Sc2MoAl2Ga (C2/m)
functional: SCAN
remark: doubtful: it includes the strain energy of another functional's geometry
E_mix (ref. Sc2MoAl3 and Sc2MoGa3, both R-3m): -16.09 meV atom⁻¹